Simulation summary

Compound & Symmetry & System & Functional & Computed band gap [eV] \\
\hline
SnSi$_3$ (tin silicide) & R3m & uniaxial strain ∥ [11-20]: +1.5%, transverse dimensions constant & DFT-HSE06 & 0.6 \\
Mn$_3$Co$_2$IrGe$_6$ (manganese cobalt iridium germanide) & Cmmm & - & DFT-PBEsol & 0.0 \\